## 4H-SiC, P dopant on a Si site, 4H, Si(k) site, q = +1, defect concentration 1×10²⁰ cm⁻³, T = 300 K, RTA, free-carrier scattering neglected
HSE06 (partly with r2SCAN force constants) + T-matrix and Boltzmann transport results
remark: the same calculation in r2SCAN missed its lab check on dopants that give free carriers; the defect's scattering is probably a little low
phonon frequency (below which 50% of the heat is carried): 4.8 THz
phonon mean free path (below which 50% of the heat is carried): 1000 nm